DFT results

According to r2SCAN+U, KFeMo2O8 (C2/c, monoclinic) has a shear modulus G of 13.0 GPa, an E of 33.7 GPa, a Poisson's ratio σ of 0.30, a calculated density of 3.47 g/cm³, a bulk modulus under hydrostatic loading of 19.9 GPa and a universal anisotropic index of 8.0. As measured, KFeMo2O8 (P-3c1) has a density of 3.48 g/cm³ (X-ray density).

At the r²SCAN level, Hf2NbPt (P4/mmm) shows a shear modulus G of 51.1 GPa, an E of 139 GPa, a Poisson's ratio σ of 0.36, a calculated density of 14.2 g/cm³, a bulk modulus under hydrostatic loading of 163 GPa and a universal anisotropic index of 2.0.